Q: What does r2SCAN meta-GGA give for Pd₃Ni (P-3m1)?
A: The B0 is 180 GPa.

Q: What does r2SCAN meta-GGA give for NiCo₃ (P4/nmm)?
A: The net spin moment is 1.57 μB per atom.

Q: What does PBE0 give for Na2Ca11Mg21Ga2O36 (P3m1)?
A: The net spin moment is 0.00 μB per atom.

Q: What does r2SCAN meta-GGA give for RhAlO₂ (R-3m)?
A: The formation energy from the elements is -2.18 eV atom⁻¹.

Task: estimate the r2SCAN+rVV10 result for AlGaTe₂ (Cmc2₁).
Answer: ρ_calc 4.68 g cm⁻³, energy relative to the most stable decomposition products 13 meV/atom and cohesion energy 3.38 eV atom⁻¹

Q: What does DFT (PBEsol) give for La5Ge3 (P63/mcm) (compare: mixture)?
A: The PBEsol band gap is 0.00 eV.
Experimentally, it has a band gap of 0 eV (metallic, no gap).

Task: estimate the r2SCAN meta-GGA result for Pd₁₅Se₂ (Pmmm) (remark: the magnetic order is undecided).
Answer: highest magnetic moment on any atom 0.44 μB, Js 0.14 T, absolute DOS spin polarization at EF 47 % and energy by which FM order is favored over the best competing order 0.0 meV per magnetic atom

Q: What does r2SCAN meta-GGA give for W₃AuMgN₅ (R3m)?
A: The ρ_calc is 13.06 g cm⁻³, the energy relative to the most stable decomposition products is 112 meV/atom, the cohesion energy is 5.90 eV atom⁻¹ and the D(EF) is 0.20 per eV per atom.

Q: What does r2SCAN meta-GGA give for Zr₂O₂N (P-3m1)?
A: The net spin moment is 0.00 μB per atom.

Q: What does r2SCAN meta-GGA give for Zr₁₀Hf₆LiO₂₉N (P1)?
A: The formation energy from the elements is -3.50 eV atom⁻¹.

Q: What does r2SCAN meta-GGA give for MgCu₃LiSi₂S₇ (010) (Cc)?
A: The valence band maximum below the vacuum level is 4.32 eV.

Q: What does r2SCAN meta-GGA give for WCo2Ir (Cmcm)?
A: The formation energy from the elements is -0.10 eV atom⁻¹.